Computed values

Ca8HfTi7O24 in I4/m, (121) surface by r2SCAN meta-GGA -> surface energy γ 1.3 J/m^2
indium tin selenide (In2SnSe) in I-42d by r2SCAN+rVV10 -> mass density 5.45 g/cm³, energy relative to competing phases 54 meV per atom, E_coh per atom 3.15 eV per atom, Fermi-level density of states 0.00 per eV per atom
V-W-Mo compound VW4Mo4 in Fmmm, (111) face by r2SCAN meta-GGA -> surface energy γ 3.4 J/m^2
Sb5Se8 in F-43m, (111) face by r2SCAN meta-GGA -> surface energy γ 0.1 J/m^2